Computed values

Sc4TiIr5(110) surface in P4/mmm, 8.7 Å thick film by HSEsol -> theoretical band gap 0.00 eV
Ag2CdSnSe4 in Fmm2 by PET-OMat-S (machine-learned potential) -> volume 28.9 Å³/atom
MnPdNiGa(100) surface in I-4m2, 9.5 Å thick film by r²SCAN -> work function 4.35 eV
LaTiAlGe2 in I-4m2, neutral Al-on-La antisite defect (Al_La), 25-atom cell, μi = μi(pure element) by PBEsol -> formation energy 3.63 eV
Mn3Sb, (111) film, about 9 Å thick, with Fe for the outermost Mn by rMS-RPBEl -> density of states within about 0.2 eV of the Fermi level 0.571 states/eV per atom, spin polarisation near the Fermi level -20.81 %, largest spin moment on one atom 2.459 μB
Al4Si in I4/m by r²SCAN -> formation energy 0.11 eV/atom
Mg2LaAu4Zn in R-3m, (11-20) surface, 11.3 Å film by HSE06 -> work function 3.86 eV
KAu3Sn3(100) surface in Pmmn, 7.0 Å thick film by PBEsol -> surface energy 0.56 J/m2
Ti2Ag5 in I4/mmm by SevenNet-0 (machine-learned potential) -> elastic constant C44 27.33 GPa, Poisson's ratio (Hill average) 0.408, longitudinal speed of sound in a polycrystal 3.772 km/s, transverse speed of sound in a polycrystal 1.486 km/s, elastic Debye temperature 191.9 K
Sc5GeSe3S2 in Cm by r²SCAN -> density of states within about 0.4 eV of the Fermi level 0.231 states/eV per atom, shear modulus (Hill average) 53.20 GPa, Young's modulus (Hill average) 129.5 GPa, energy of mixing from Sc5GeSe5 and Sc5GeS5 in the C2/m structure 6.392 meV/atom, Poisson's ratio (Hill average) 0.217, longitudinal speed of sound in a polycrystal 5.876 km/s
Pb2Sn2Se3Te in Amm2 by r²SCAN+rVV10 -> mean electron effective mass 0.23 m_e
silver antimony disulfide(100) surface in Pnma, 9.3 Å thick film by HSE06 -> surface energy 0.33 J/m2
Ti4GaC2S(11-20) surface in P-6m2, 6.2 Å thick film by PBEsol -> surface energy 2.52 J/m2
Rh4Co5 in I4/mmm, Fe on the Co site (Fe_Co) (next to 8 Co and 4 Rh), 1 in every 15 substituted by r²SCAN -> substitution energy -0.14 eV
HfFe6Sn6 in P6/mmm by mBEEF (remark: not the ground state) -> density of states within about 0.4 eV of the Fermi level 0.476 states/eV per atom, spin polarisation near the Fermi level -24.54 %, largest spin moment on one atom 2.540 μB
half-Heusler lithium zinc arsenide(110) surface in F-43m, 16.6 Å thick film by r²SCAN+D3(BJ) -> electron affinity 2.78 eV